First-principles data

Q: What does r2SCAN give for Cu$_{\mathrm{i}}$ in cubic indium sesquioxide?
A: The Bader charge of the Cu atom (defect charge +3) is 1.21 e, the Bader charge of the Cu atom (defect charge +2) is 1.03 e and the Bader charge of the Cu atom (defect charge +1) is 0.61 e.

Q: What does r²SCAN+rVV10 give for a top Cu atom (originally bonded to 4 Cl) carrying 2 CH3 (the surface has 2 Cl fewer) on CuCl2(001) (1.67 nm² cell) (remark: a lower magnetic state may exist; a state may be metastable; an electron also moves, which the equation doesn't show; its electronic state is in doubt)?
A: The Bader charge of the Cu atom is 0.77 e, the total Bader charge of the ligands is -0.16 e, the outward displacement of the Cu atom is 0.48 Å, the length of the Cu atom's shortest bond to the surface is 2.31 Å and the number of the Cu atom's remaining bonds to the surface is 2.

Task: estimate the r2SCAN result for Cu$_{\mathrm{Si}}$ in alpha-quartz silicon(IV) oxide (P3$_2$21, No. 154).
Answer: Bader charge of the Cu atom (defect charge +1) 1.55 e, Bader charge of the Cu atom (defect charge 0) 1.57 e, Bader charge of the Cu atom (defect charge -1) 1.51 e and Bader charge of the Cu atom (defect charge -2) 1.27 e

Q: What does r²SCAN+rVV10 give for a top Cu atom (originally bonded to 3 I) carrying 2 CO on CuI(110) (1.52 nm² cell) (remark: a state may be metastable; includes a rearrangement of the surface)?
A: The Bader charge of the Cu atom is 0.56 e, the total Bader charge of the ligands is -0.27 e, the outward displacement of the Cu atom is 1.19 Å, the length of the Cu atom's shortest bond to the surface is 2.57 Å and the number of the Cu atom's remaining bonds to the surface is 1.

Task: estimate the r2SCAN result for Cu$_{\mathrm{i}}$ in cubic strontium titanium oxide (Pm$\bar{3}$m, No. 221).
Answer: Bader charge of the Cu atom (defect charge +3) 1.18 e, Bader charge of the Cu atom (defect charge +2) 1.02 e and Bader charge of the Cu atom (defect charge +1) 0.66 e

Task: estimate the r2SCAN result for Cu$_{\mathrm{Si}}$ in tetragonal GeSi$_3$ (P$\bar{4}$m2, No. 115) (ordered alloy, Wyckoff position 2g with 2 Si and 2 Ge neighbors at an average distance of 2.38 Å) (remark: may be far off, from a poor partition).
Answer: Bader charge of the Cu atom (defect charge 0) -0.22 e, Bader charge of the Cu atom (defect charge -1) -0.23 e and Bader charge of the Cu atom (defect charge -2) -0.25 e

Task: estimate the r2SCAN result for Cu$_{\mathrm{C}}$ in 3C-carborundum.
Answer: Bader charge of the Cu atom (defect charge +3) -0.33 e and Bader charge of the Cu atom (defect charge +2) -0.95 e

Q: What does r2SCAN give for Cu on Ti's site in anatase TiO2 (I41/amd) (remark: this charge state isn't settled)?
A: The Bader charge of the Cu atom (defect charge +3) is 1.55 e, the Bader charge of the Cu atom (defect charge +2) is 1.41 e, the Bader charge of the Cu atom (defect charge -1) is 1.54 e, the Bader charge of the Cu atom (defect charge -2) is 1.30 e and the Bader charge of the Cu atom (defect charge -3) is 1.02 e.

Task: estimate the r2SCAN result for Cu on Si's site in zinc-blende GeSi (F-43m).
Answer: Bader charge of the Cu atom (defect charge -1) -0.12 e and Bader charge of the Cu atom (defect charge -2) -0.12 e

Task: estimate the r²SCAN+rVV10 result for interstitial Cu in wurtzite CdSe (P63mc).
Answer: Bader charge of the Cu atom (defect charge +1) 0.35 e

Task: estimate the r2SCAN result for Cu on Ga's site in zinc-blende GaP (F-43m).
Answer: Bader charge of the Cu atom (defect charge -1) 0.32 e and Bader charge of the Cu atom (defect charge -2) 0.26 e

Task: estimate the HSE06 result for Sn-site Cu in free-standing 1T-SnS$_2$ single layer (remark: such sites, shapes and spins missed their lab check).
Answer: Bader charge of the Cu atom (charge -2) 0.81 e

Task: estimate the r²SCAN+rVV10 result for Cu$_{\mathrm{i}}$ in 3R-molybdenum(IV) sulfide.
Answer: Bader charge of the Cu atom (defect charge +1) 0.59 e

Task: estimate the r2SCAN result for Cu$_{\mathrm{Hf}}$ in monoclinic hafnium dioxide (P2$_1$/c, No. 14).
Answer: Bader charge of the Cu atom (defect charge +3) 1.33 e, Bader charge of the Cu atom (defect charge +2) 1.37 e, Bader charge of the Cu atom (defect charge +1) 1.33 e, Bader charge of the Cu atom (defect charge -2) 1.21 e and Bader charge of the Cu atom (defect charge -3) 0.77 e

Task: estimate the r2SCAN result for Cu on Zn's site in wurtzite ZnO (P63mc).
Answer: Bader charge of the Cu atom (defect charge +1) 1.27 e, Bader charge of the Cu atom (defect charge 0) 1.15 e and Bader charge of the Cu atom (defect charge -1) 0.77 e

Task: estimate the r²SCAN+rVV10 result for Cu$_{\mathrm{W}}$ in 2H-tungsten(IV) sulfide.
Answer: Bader charge of the Cu atom (defect charge 0) 0.68 e, Bader charge of the Cu atom (defect charge -1) 0.58 e and Bader charge of the Cu atom (defect charge -2) 0.58 e

Q: What does r2SCAN give for Cu on Hf's site in HfZrO4 (P21) (an ordered alloy)?
A: The Bader charge of the Cu atom (defect charge +3) is 1.34 e, the Bader charge of the Cu atom (defect charge +1) is 1.44 e, the Bader charge of the Cu atom (defect charge -1) is 1.44 e, the Bader charge of the Cu atom (defect charge -2) is 1.25 e and the Bader charge of the Cu atom (defect charge -3) is 0.75 e.

Task: estimate the r²SCAN+rVV10 result for Cu on Ge's site in α-GeTe (R3m).
Answer: Bader charge of the Cu atom (defect charge -1) 0.20 e

Q: What does r2SCAN give for Cu$_{\mathrm{i}}$ in ferroelectric lithium metaniobate?
A: The Bader charge of the Cu atom (defect charge +5) is 1.53 e.